Calculated properties

When a surface Ti atom (bonded to 5 N, and to F of the adsorbate; 0.1 Å below the adsorbate-free surface's top heavy atom; one of 2 alike) beside reacted octafluorocyclobutane (split into C4F6 (on Ti) and 2 × F (on Ti)) on pristine TiN(100) (coverage 0.86 × 10¹⁴ cm⁻²) is calculated with r2SCAN+rVV10 (remark: other products may be lower), the minimum Ti–N bond length is 2.01 Å, the largest bonded Ti–N distance is 2.12 Å and the length of the Ti-F bond to the adsorbed species is 2.40 Å.